| formula | symmetry | method | remark | mixing energy relative to GaAs and GaSb in the F-43m structure [meV per atom] |
|---|---|---|---|---|
| ordered GaSb0.625As0.375 | #119 | B1WC | doubtful: it includes the strain energy of another functional's geometry | 33.93 |